DFT results

Compound	Symmetry	Functional	Result
MgRhAl₃	Pnma	r²SCAN	Rh 4d orbital occupancy per atom 8.6; normalized first moment of the occupied Rh 4d projected density of states about EF -3.22 eV; Al 3p orbital occupancy per atom 2.3; normalized first moment of the occupied Al 3p projected density of states about EF -3.63 eV
inverse spinel nickel gallium oxide	Imma	r2SCAN+U	antiferromagnetic-to-paramagnetic transition temperature 19 K; mean-field ordering temperature 33 K; Curie–Weiss temperature -16 K